DFT results

formula & symmetry & functional & shear modulus G [GPa] & E [GPa] & lateral contraction ratio ν & volumetric mass density [g/cm3] & bulk modulus −V(∂P/∂V) [GPa] & universal anisotropy \\
\hline
AgCrP$_2$S$_6$ & P2/c & r2SCAN+rVV10 & 16.4 & 42.1 & 0.28 & 3.39 & 26.2 & 3.6 \\
Nb$_3$Mo$_3$Al$_2$ & R32 & r²SCAN & 92.4 & 240 & 0.30 & 7.94 & 199 & 0.31 \\
Sc$_4$Pd$_2$CuGa & R$\bar{3}$m & r²SCAN & 41.7 & 111 & 0.33 & 6.09 & 105 & 0.28 \\
SrAl3 & P63/mmc & r²SCAN & 36.1 & 89.4 & 0.24 & 3.19 & 56.5 & 0.02 \\
Dy$_4$Te$_3$S$_4$ & C2/m & r2SCAN+rVV10 & 28.5 & 73.6 & 0.29 & 6.43 & 58.4 & 0.59 \\
EuHI & P4/nmm & r2SCAN+rVV10 & 16.4 & 39.9 & 0.21 & 6.30 & 17.2 & 4.2 \\
TaFe$_4$Zn & F$\bar{4}$3m & r²SCAN & 96.6 & 245 & 0.27 & 10.2 & 178 & 0.15 \\
YbCo$_2$Ge$_2$ & I4/mmm & r²SCAN & 75.0 & 180 & 0.20 & 9.32 & 99.8 & 0.09 \\
C$_{24}$H$_{26}$N$_4$ & P$\bar{1}$ & r2SCAN+rVV10 & 4.7 & 12.4 & 0.33 & 1.27 & 11.2 & 4.7 \\
Y$_2$Ag$_3$ & I4/mmm & r²SCAN & 27.3 & 73.3 & 0.34 & 7.45 & 76.9 & 1.1 \\
La$_2$Pd$_2$SiAs & P$\bar{6}$m2 & r²SCAN & 37.2 & 99.1 & 0.33 & 7.28 & 95.6 & 0.20 \\
ZrNb$_2$C$_3$ & Immm & r²SCAN & 201 & 489 & 0.21 & 7.35 & 284 & 0.12 \\
SmCoGe$_2$ & Cmcm & r²SCAN & 52.3 & 136 & 0.30 & 8.18 & 113 & 0.15 \\
Ti$_2$VC$_2$ & Cmcm & r²SCAN & 148 & 367 & 0.24 & 5.28 & 237 & 0.09 \\
Tb$_4$CoCd & F$\bar{4}$3m & r²SCAN & 26.7 & 69.9 & 0.31 & 8.92 & 60.0 & 0.05 \\
ZrNi$_3$Si$_2$ & C2/m & r²SCAN & 89.0 & 231 & 0.30 & 6.89 & 191 & 0.34 \\
Nb$_6$VCu & I4/mmm & r²SCAN & 40.5 & 113 & 0.39 & 8.28 & 169 & 0.34 \\
CoPdSe$_4$ & P2/m & r2SCAN+rVV10 & 28.3 & 74.5 & 0.32 & 7.09 & 59.2 & 2.9 \\
CaFe2F10 & Pc & r2SCAN+U & 13.1 & 32.8 & 0.25 & 3.03 & 18.9 & 3.3 \\
Ca2IrZn6 & P-3m1 & r²SCAN & 27.5 & 73.5 & 0.34 & 6.91 & 75.5 & 2.7 \\
NbAl2 & Cmmm & r²SCAN & 88.2 & 218 & 0.23 & 5.05 & 136 & 0.21 \\
Sn$_4$Sb$_2$TeSe & Fmm2 & r2SCAN+rVV10 & 18.1 & 48.1 & 0.33 & 6.64 & 47.9 & 2.0 \\
AgZn$_3$ & Cmcm & r²SCAN & 43.1 & 113 & 0.31 & 8.49 & 99.4 & 0.18 \\
La2NiCu & P21/m & r²SCAN & 9.6 & 26.9 & 0.40 & 6.89 & 45.0 & 0.92 \\
SrLaMg$_2$Co & P4/mmm & r²SCAN & 23.2 & 56.9 & 0.22 & 3.92 & 33.1 & 0.90 \\
Sc$_3$Co$_4$P$_4$ & Immm & r²SCAN & 116 & 281 & 0.21 & 5.71 & 163 & 0.08 \\
Sc$_3$CoRu$_2$ & P4/mmm & r²SCAN & 58.7 & 153 & 0.30 & 6.82 & 130 & 0.37 \\
Ca2MgPd3Ge4 & P-4m2 & r²SCAN & 25.3 & 69.1 & 0.37 & 6.13 & 84.4 & 0.50 \\
HoCrTeO$_6$ & P$\bar{3}$1c & r2SCAN+U & 83.9 & 216 & 0.29 & 6.69 & 163 & 0.46 \\
Ni3CuAl4 & P4/mmm & r²SCAN & 79.4 & 205 & 0.29 & 6.01 & 166 & 2.0 \\
Sr$_2$GeS$_8$O$_{28}$ & P2$_1$/c & r²SCAN & 15.5 & 38.2 & 0.23 & 2.82 & 23.4 & 0.16 \\
Fe$_5$Ir$_3$ & Cmmm & r²SCAN & 115 & 296 & 0.29 & 13.5 & 237 & 0.44 \\